Simulation summary

| compound | case | functional | remark | E$_{B}$(Hf 4f7/2) (adsorbate-free surface E$_{vac}$ = 0, calibrated to one experimental line) [eV] |
|---|---|---|---|---|
| bare, unpassivated (001) surface of the monoclinic polymorph of HfO$_{2}$ | surface Hf atom (bonded to 6 O, and to F of the adsorbate; 1.1 Å below the adsorbate-free surface's top heavy atom) beside reacted MoF6 (split into F4Mo (on Hf and O) and 2 × F (on Hf)), at a coverage of 0.95/nm² | HSE06 ΔSCF on r²SCAN+rVV10 geometries | its lab check passed, but had no case like this; the surface is metastable, as it has a lower form; its calibration, in a metal, may not carry over; other products may be lower; less sure for a transition metal in a compound | 22.07 |